DFT results

BeTl2GeTe4 (I-42m), I-42m ordered phase, 33% dissimilar pairs / HSE06 (remark: doubtful: it includes the strain energy of another functional's geometry) / heat of formation: -0.2 eV per atom